* neutral Co atom interacting with a neutral Zn atom in vacuum, unrestricted formalism, lowest electronic state obtained: scalar-relativistic Hartree-Fock (remark: unlike r2SCAN's) 2M_S at R = 0.8 Å 5, 2M_S at R = 1 Å 3, 2M_S at R = 1.2 Å 3, 2M_S at R = 1.3 Å 3, 2M_S at R = 2 Å 5